- Al2AsSb in P-4m2: DFT-PBE lowest zone-center optical phonon frequency (negative if imaginary) 69.19 cm-1
- HgZnTe$_{2}$ in P$\bar{4}$m2, -2.25% [110] uniaxial strain, lateral dimensions fixed: DFT-PBEsol lowest zone-center optical phonon frequency (negative if imaginary) 29.00 cm-1
- hcp copper in P6$_{3}$/mmc: DFT-PBEsol lowest zone-center optical phonon frequency (negative if imaginary) 112.4 cm-1
- MgZnO$_{2}$ in P4mm: DFT-PBEsol lowest zone-center optical phonon frequency (negative if imaginary) 98.39 cm-1, direction-averaged optical dielectric constant 4.204, isotropically averaged refractive index n(λ → ∞) 2.050, birefringence (n$_{e}$ − n$_{o}$) -0.032
- In3PAs2 in I-4m2: GFN1-xTB (tight binding) lowest zone-center optical phonon frequency (negative if imaginary) 23.44 cm-1
- rocksalt titanium nitride in Fm$\bar{3}$m, ε_[001] = +1%, uniaxial: DFT (LDA) lowest zone-center optical phonon frequency (negative if imaginary) 521.5 cm-1
- ZrVSi$_{2}$ in P2$_{1}$/m: PET-MAD-S 1.6 (machine-learned potential) lowest zone-center optical phonon frequency (negative if imaginary) 158.9 cm-1
- Al$_{5}$P$_{2}$As$_{3}$ in R3m: SevenNet-l3i5+D3(BJ) (machine-learned potential) lowest zone-center optical phonon frequency (negative if imaginary) 50.69 cm-1
- ZrTe2, sheet: PET-OMAD-S (machine-learned potential) lowest zone-center optical phonon frequency (negative if imaginary) 99.29 cm-1
- PbCd$_{3}$Se$_{2}$Te$_{2}$ in Cm: MACE-MPA-0 (machine-learned potential) lowest zone-center optical phonon frequency (negative if imaginary) 16.80 cm-1
- wurtzite indium nitride, +1.5% biaxial strain parallel to (10$\bar{1}$0): PET-OMat-S (machine-learned potential) lowest zone-center optical phonon frequency (negative if imaginary) 84.67 cm-1
- GeSb$_{2}$SeTe$_{3}$ in Imm2: PET-OMAD-S (machine-learned potential) lowest zone-center optical phonon frequency (negative if imaginary) -103.3 cm-1
- WS$_{3}$ (tungsten trisulfide) in Pm$\bar{3}$m: rev-vdW-DF2 (remark: doubtful) lowest zone-center optical phonon frequency (negative if imaginary) 58.18 cm-1
- ScAlN$_{2}$ in P4/mmm: DFT-PBE lowest zone-center optical phonon frequency (negative if imaginary) 152.3 cm-1
- Na$_{2}$AgSn in P6$_{3}$/mmc: DFT-PBE lowest zone-center optical phonon frequency (negative if imaginary) 31.22 cm-1
- NbSe$_{2}$ (niobium diselenide), nanosheet: DFT-PBE lowest zone-center optical phonon frequency (negative if imaginary) 140.3 cm-1
- Fe$_{9}$CoPtPd in Pm: EAM (force field) lowest zone-center optical phonon frequency (negative if imaginary) 90.66 cm-1
- Y$_{2}$ScAlO$_{6}$ in P4/mmm: DFT-PBEsol lowest zone-center optical phonon frequency (negative if imaginary) -291.7 cm-1
- NbMoRu$_{6}$ in P4/mmm: PET-OMat-S (machine-learned potential) lowest zone-center optical phonon frequency (negative if imaginary) 117.5 cm-1
- ZnTe (zinc telluride) in F$\bar{4}$3m, +2% biaxial strain parallel to (111): DFT-PBE lowest zone-center optical phonon frequency (negative if imaginary) 157.4 cm-1
- ZrAg in P4/nmm, cell parameters taken from TiAg: DFT-PBEsol lowest zone-center optical phonon frequency (negative if imaginary) 118.4 cm-1
- Cs$_{2}$LiIrC$_{6}$N$_{6}$ in Fm$\bar{3}$m: DFT-PBEsol lowest zone-center optical phonon frequency (negative if imaginary) -57.01 cm-1, direction-averaged optical dielectric constant 2.735, isotropically averaged refractive index n(λ → ∞) 1.654, birefringence (n$_{e}$ − n$_{o}$) 0.000
- In$_{2}$NP in P3m1: MACE-MPA-0 (machine-learned potential) lowest zone-center optical phonon frequency (negative if imaginary) 62.50 cm-1
- BAlN$_{2}$ in P3m1: DFT-PBE lowest zone-center optical phonon frequency (negative if imaginary) 122.5 cm-1, direction-averaged optical dielectric constant 4.806, isotropically averaged refractive index n(λ → ∞) 2.192, birefringence (n$_{e}$ − n$_{o}$) 0.005